Computed values

Calculations on bond cleavage in gaseous MoOBr₃⁻ yielding MoBr₃⁻ and a neutral O atom with ωB97M-V//ωB97X-D3(BJ) (remark: not checked against measurements; unsure, as CCSD(T) disagrees) yield a ΔE of dissociation at 0 K of 6.44 eV.
With r2SCAN+rVV10, we obtain for the etch step (*O)3Si(OH) + HF(g) + HF(g) → (*O)2SiF(OH) + *OH + HF(g) (HF breaking the Si-O back bond, with a second HF as the proton's relay) on hydroxylated α-cristobalite SiO₂(101) with 4.9 single silanols per nm² (lateral cell area of 1.63 nm²) a product-state length of the new Si-F bond of 1.59 Å and a product-state length of the new O-H bond of 0.96 Å.